First-principles data

Task: estimate the r2SCAN result for Na₂O₃Sn₂ [P1, no. 1].
Answer: static dielectric constant 10.0

Q: What does r2SCAN give for HfZrO4 [I-4m2]?
A: The static dielectric constant is 13.9.
Measurements on Hf0.5Zr0.5O2 (alloy, mixed orthorhombic/tetragonal) find a static permittivity of 36 (298 K, 10 nm ALD film, oxygen-rich (10 s ozone dose), 1 kHz, zero bias, small-signal capacitance).

Q: What does r2SCAN give for BeSSi [Pnma, no. 62]?
A: The static dielectric constant is 9.3.

Q: What does r2SCAN give for WO3 [P212121]?
A: The static dielectric constant is 41.0.
Experimentally, WO3 (P21/c) has a static permittivity of 300.

Task: estimate the r2SCAN+rVV10 result for MgSO4 [Cmcm].
Answer: static dielectric constant 6.2
In the lab, MgSO4 (phase not stated) shows a static permittivity of 8.2 (293 K, at 500 kHz).

Task: estimate the r2SCAN+D4 result for Cl₄GeZn [P2₁/c, no. 14].
Answer: static dielectric constant 9.4

Task: estimate the PBEsol result for BNa₃O₃ [Imm2, no. 44].
Answer: static dielectric constant 7.0

Task: estimate the r2SCAN result for Rb2PtF6 [P-3m1].
Answer: static dielectric constant 5.5

Task: estimate the r2SCAN result for KO₉TaW₂ [P3m1, no. 156].
Answer: static dielectric constant 34.7

Task: estimate the HSE06 result for CsLuO₂ [P6₃/mmc, no. 194].
Answer: static dielectric constant 16.8

Q: What does HSE06 give for CaCs₂F₆Ge [Fm-3m, no. 225]?
A: The static dielectric constant is 20.8.

Q: What does r2SCAN+rVV10 give for CaO₆V₂ [C2/m, no. 12]?
A: The static dielectric constant is 11.8.
In experiments on it, the static permittivity is 10.2 (monoclinic, ceramic, microwave frequency, 95.5% dense).

Q: What does r2SCAN give for Ruddlesden-Popper Ca₄O₁₀Ti₃?
A: The static dielectric constant is 197.1.

Q: What does r2SCAN give for B₂Ba₂CaO₆ [C2/m, no. 12]?
A: The static dielectric constant is 11.8.

Q: What does r2SCAN+rVV10 give for RbLiPb2Te3 [P-6m2]?
A: The static dielectric constant is 21.0.

Q: What does r2SCAN give for cubic CsClO4 [F-43m]?
A: The static dielectric constant is 4.6.

Q: What does r2SCAN give for O₆Sn₂Zr [Pnnm, no. 58]?
A: The static dielectric constant is 15.7.

Q: What does r2SCAN+rVV10 give for F₄O₁₂Te₇ [P1, no. 1]?
A: The static dielectric constant is 18.3.

Task: estimate the r2SCAN result for MgNa₂S₄Si [I-4, no. 82].
Answer: static dielectric constant 7.9

Q: What does HSE06 give for BaS₂ [C2/c, no. 15]?
A: The static dielectric constant is 9.4.

Q: What does r2SCAN give for half-Heusler AsIrTi?
A: The static dielectric constant is 24.2.

Q: What does r2SCAN+rVV10 give for cubic Br₃CaCs?
A: The static dielectric constant is 9.2.

Task: estimate the r2SCAN+rVV10 result for Cl₂Se₃Tl₂ [C2, no. 5].
Answer: static dielectric constant 14.5

Task: estimate the r2SCAN+rVV10 result for BrNdO [P4/nmm, no. 129].
Answer: static dielectric constant 12.6

Q: What does r2SCAN give for PPdS [Pbcn, no. 60]?
A: The static dielectric constant is 12.6.

Q: What does r2SCAN give for Cs2RbGaF6 [Fm-3m]?
A: The static dielectric constant is 7.7.

Task: estimate the r2SCAN result for tetragonal zircon BiO₄V [I4₁/amd, no. 141].
Answer: static dielectric constant 50.9
Experimentally, BiO4V (monoclinic scheelite) has a static permittivity of 68 (ceramic, at microwave frequency).

Task: estimate the r2SCAN result for ClLaO₂Pb [P2₁/m, no. 11].
Answer: static dielectric constant 13.4

Q: What does r2SCAN+rVV10 give for AgCdSe₂Tl [I-4m2, no. 119]?
A: The static dielectric constant is 48.3.

Task: estimate the r2SCAN result for AgBa₂Te₄Tl [I-42m, no. 121].
Answer: static dielectric constant 18.6

Task: estimate the r2SCAN+D4 result for Nb₂O₇Te [C2, no. 5].
Answer: static dielectric constant 24.9

Q: What does r2SCAN+D4 give for BN [Immm, no. 71]?
A: The static dielectric constant is 7.1.
In the lab, BN (cubic) shows a static permittivity of 7.1 (polycrystal, 298 K, hot-pressed compact of crystallites, infrared reflectivity oscillator analysis).